| compound | symmetry | case | functional | remark | result |
|---|---|---|---|---|---|
| TiTaN2 | I4_1/amd | vacancy-mediated migration of Ga, ordered compound, not a random alloy, X_N–V_N pair (X = migrating atom) | PBEsol on r²SCAN geometries | not checked against measurements; activation energies built on it missed their lab check | in-plane migration barrier, (001) plane 2.83 eV; upper limit on the migration energy for diffusion in all three dimensions 2.93 eV; maximum saddle-point energy of the dopant-moving jumps, with the lowest dopant–vacancy pair as zero 2.93 eV |
| BH2 adsorbed on the Ir(111) surface with 3.1 preadsorbed acetylacetonate ligands per nm² | - | 1.61 nm² cell, acac: acetylacetonate | r²SCAN+rVV10//rev-vdW-DF2 | the same calculation in rev-vdW-DF2 missed its lab check on clean surfaces; the layer rearranges into a lower form than its reference; an adsorbed state may be short-lived; the layer has a lower arrangement that the search missed; the search may have missed a lower arrangement of the layer; the clean surface's cell may differ in width | adsorption energy difference from the bare surface (positive if weaker) 0.53 eV |
| β-Si3N4(0001) (NH2: 6.0 nm⁻², NH: 6.0 nm⁻²) | - | etch step (*N)2(*NH)Si(SH) + HCl(g) → (*N)2(*NH)SiCl + H2S(g) (HCl replacing SH), supercell cross-section 1.50 nm² | r²SCAN+rVV10 | this method missed its lab check on barriers; a higher saddle may lie on the way; a lower path may exist; a proton is already shared or passed in the adsorbed state; the saddle may be that of another motion | reaction barrier measured from the adsorbed initial state 2.24 eV |
| amorphous indium gallium zinc oxide with an atomic ratio of In:Ga:Zn = 1:1:2 | - | O atom (bonded to 1 Ga and 3 Zn; to 3 Zn without the defect; 3.56 Å from the defect) at interstitial H (charge +1; as a hydroxyl; nearest metals Ga at 2.5 Å, In at 2.7 Å, Zn at 2.7 Å, Zn at 2.7 Å and Zn at 2.9 Å) | r2SCAN meta-GGA | such values missed their lab check; a learned potential made the glass | NQCC C_Q for ¹⁷O -1.57 MHz; EFG asymmetry parameter η 0.41 |
| wurtzite GaN | P63mc | Cd on Ga's site next to Zn on Ga's site, charge -1, spin 1/2, about C1 symmetry, nucleus: Cd with 4 N at 2.15 to 2.22 Å, part of the defect, 2.22 Å from the atom with the most spin | DD-PBE0 on HSE06 geometries | - | site spin magnetisation (Voronoi-cell integration) 0.041 electrons |
| bare GeO2(110) in the rutile structure | - | ordered monolayer of the carboxylic acid C7H6O2 (R-COOH → RCOO* + H*, R = phenyl, H* on a surface anion) | BEEF-vdW on rev-vdW-DF2 geometries | not checked against measurements; sensitive to the slab's thickness; a small difference, which magnifies errors | incremental reaction energy per added molecule (2.80 → 3.74 nm⁻², negative if exothermic) -1.3 eV; incremental reaction energy per added molecule (3.74 → 4.20 nm⁻², negative if exothermic) -0.3 eV |
| interstitial H near the Si3N4/GaN interfaces on both polar faces | - | 1.0 Å into amorphous Si3N4 from interface 1, Ga face (0001) of GaN against Si3N4, bonded to 1 N at charge +1 and to 1 Si at charge -1 | HSE06 hybrid DFT | one site in one model; one charge is only metastable; the defect moves or rebonds away from this site; this method missed its lab check | +1/0 CTL relative to the GaN VBM 4.43 eV; (+1/0) charge transition level below the CBM of GaN -1.22 eV; (+1/0) charge transition level above the VBM of amorphous Si3N4 3.93 eV; Ec − E(+1/0), amorphous Si3N4 0.52 eV |
| second transition state in the aqueous cleavage of the In-O bond of In(OH)2(H2O)-OSi(OH)3 (a cluster model of In silicate) by H3PO4 | - | 3 further explicit waters, etchant at 1 mol/L, a path on which the metal first binds the new group; at this point: 2 H transfers | ωB97M-V/SMD//B3LYP-D4 | - | In-O Wiberg bond order (bond to the leaving group) 0.33; charge of the central In in Knizia's intrinsic atomic orbital scheme 1.59 e; leaving O atom charge (IAO) -0.98 e |